formula & symmetry & case & theory & MLIP energy barrier for barium migration via the vacancy mechanism [eV] & E$_m$(V_Ba) for 3D percolation (MLIP) [eV] \\
\hline
cubic Ba$_2$NiTcO$_6$ & Fm$\bar{3}$m, No. 225 & ion: Ba, by: vacancy & the learned potential PET-OMat (on structures that it relaxed and DFT didn't) & 4.42 & 4.42 \\